DFT results

HSE run on Sr2Au [Fm-3m] (remark: doubtful: it includes the strain energy of another functional's geometry) finished: formation energy = -0.45 eV/atom
DFT-LDA run on Pb3GeO6 [R-3] finished: formation energy = -1.43 eV/atom
rMS-RPBEl run on AgCuAl4 [R-3m], in the RuCuAl4 lattice finished: density of states within about 0.2 eV of the Fermi level = 0.269 states/eV per atom
GGA-PBEsol run on CuPt-ordered GaAlAs2, at 0.5 GPa finished: volume = 22.7 Å³/atom